At the LC-ωPBE level, trigonal Hf1 O6 Sn2 (P-31m, #162) shows a wavenumber of the lowest-lying optical phonon at the Brillouin zone centre (negative if imaginary) of 109.7 1/cm.
At the r2SCAN level, tetragonal Al3 Cu1 P2 Se2 (P-4m2, #115) (-1% (001) biaxial strain) shows a wavenumber of the lowest-lying optical phonon at the Brillouin zone centre (negative if imaginary) of 64.19 1/cm.
At the CHGNet 0.3.0 (machine-learned potential) level, Heusler FeCo2Ga (-0.75% strain applied along the [111] axis) shows a wavenumber of the lowest-lying optical phonon at the Brillouin zone centre (negative if imaginary) of 135.4 1/cm.
At the PBEsol level, MgHgC4N4S4 (I-4) shows a wavenumber of the lowest-lying optical phonon at the Brillouin zone centre (negative if imaginary) of 35.10 1/cm.
According to PBEsol, monoclinic Fe1 Nb1 Ti2 V2 (C2/m, #12) (-3% (100) biaxial strain) has a wavenumber of the lowest-lying optical phonon at the Brillouin zone centre (negative if imaginary) of 126.9 1/cm.
According to r2SCAN, MoPt3 (Pmmn) (+1.6% biaxial strain in the (100) plane, other dimensions held) has a wavenumber of the lowest-lying optical phonon at the Brillouin zone centre (negative if imaginary) of 79.09 1/cm.
At the MACE-MPA-0 (machine-learned potential) level, Hf2OSe (R3m) shows a wavenumber of the lowest-lying optical phonon at the Brillouin zone centre (negative if imaginary) of 86.34 1/cm.
According to HSE06, orthorhombic O1 S8 W3 (Cmmm, #65) (at a pressure of 2 GPa) has a wavenumber of the lowest-lying optical phonon at the Brillouin zone centre (negative if imaginary) of -525.0 1/cm.
According to HSE06+D3(BJ), NbBrCl (P3m1) (remark: doubtful: the cells may be in different spin or electronic states, so their differences needn't come from the stated change) has a wavenumber of the lowest-lying optical phonon at the Brillouin zone centre (negative if imaginary) of 169.5 1/cm.
At the r2SCAN level, tetragonal Mg1 Pb2 Se4 Zn1 (P-42m, #111) (in the MgCd2ZnSe4 lattice) shows a wavenumber of the lowest-lying optical phonon at the Brillouin zone centre (negative if imaginary) of -48.33 1/cm.
At the r2SCAN level, orthorhombic Pt2 S1 Se1 (Fmmm, #69) (-1.5% strain applied along the [100] axis) shows a wavenumber of the lowest-lying optical phonon at the Brillouin zone centre (negative if imaginary) of 75.70 1/cm.
According to PBEsol, trigonal Al2 Co1 Cu1 Ni1 (P3m1, #156) ([0001], [1-100] shear strain component = +3%) has a wavenumber of the lowest-lying optical phonon at the Brillouin zone centre (negative if imaginary) of 138.3 1/cm.
According to MACE-MPA-0 (machine-learned potential), hexagonal TiC (titanium(IV) carbide) (P-6m2, #187) (in the TiN lattice) has a wavenumber of the lowest-lying optical phonon at the Brillouin zone centre (negative if imaginary) of 494.5 1/cm.
At the PET-OMAD-S (machine-learned potential) level, orthorhombic Al2 Ga2 N1 P2 Sb1 (Pmm2, #25) shows a wavenumber of the lowest-lying optical phonon at the Brillouin zone centre (negative if imaginary) of 65.80 1/cm.
According to r2SCAN, hexagonal O2 Rb1 Y1 (P63/mmc, #194) has a wavenumber of the lowest-lying optical phonon at the Brillouin zone centre (negative if imaginary) of 51.53 1/cm, an orientation-averaged phonon thermal conductivity at room temperature of 8.677 W/(m K), an in-plane (⊥ c) lattice thermal conductivity at room temperature of 10.16 W/(m K), a c-axis phonon thermal conductivity κ_ph at room temperature of 5.714 W/(m K) and an isotopically pure lattice thermal conductivity κ_pure at room temperature, averaged over x, y and z of 8.768 W/(m K).
According to r2SCAN, FeAuF6 (R-3) (+1.6% biaxial strain in the (10-10) plane) has a wavenumber of the lowest-lying optical phonon at the Brillouin zone centre (negative if imaginary) of 105.8 1/cm.
According to PBEsol, Ca4Pt (Pm-3m) (on the lattice of Ca4Ni) has a wavenumber of the lowest-lying optical phonon at the Brillouin zone centre (negative if imaginary) of 53.29 1/cm.
At the r2SCAN+D3(BJ) level, ilmenite-type sodium metaniobate (R-3, #148) shows a wavenumber of the lowest-lying optical phonon at the Brillouin zone centre (negative if imaginary) of 167.9 1/cm, a mean electronic dielectric constant ε_∞ of 3.773, a zero-frequency electronic refractive index (directional average) of 1.942 and an extraordinary minus ordinary refractive index of -0.385.
According to HSE06, monoclinic Ge1 Si7 (Cm, #8) (-2.4% (001) biaxial strain) has a wavenumber of the lowest-lying optical phonon at the Brillouin zone centre (negative if imaginary) of 91.91 1/cm.
According to PET-OMAD-S (machine-learned potential), tetragonal Bi4 Ga1 In3 (P-4m2, #115) has a wavenumber of the lowest-lying optical phonon at the Brillouin zone centre (negative if imaginary) of 22.42 1/cm.
At the PBEsol level, rhombohedral O6 Pb1 Ru1 Sc2 (R3, #146) shows a wavenumber of the lowest-lying optical phonon at the Brillouin zone centre (negative if imaginary) of 70.90 1/cm.
According to r2SCAN, orthorhombic Cr2 Mo1 Nb2 Ta1 (Cmmm, #65) ((010) biaxial strain, ε_∥ = +2.4%, ε_⊥ = 0) has a wavenumber of the lowest-lying optical phonon at the Brillouin zone centre (negative if imaginary) of 59.89 1/cm.
At the PBEsol level, orthorhombic Ir2 Nb1 O8 V1 (Immm, #71) shows a wavenumber of the lowest-lying optical phonon at the Brillouin zone centre (negative if imaginary) of -65.68 1/cm.
At the HISS level, TaPd (P4/nmm) (-1.6% uniaxial strain along [100]) shows a wavenumber of the lowest-lying optical phonon at the Brillouin zone centre (negative if imaginary) of 142.5 1/cm.